Simulation summary

According to PBE+U, Ca3RuMnO7 [I4mm, #107] has a largest spin moment on one atom of 3.320 μB. At the PET-OMAD-S (machine-learned potential) level, YGa2AlN4 [Pm, #6] shows a lowest optical phonon at the zone centre (negative if imaginary) of 70.82 cm⁻¹.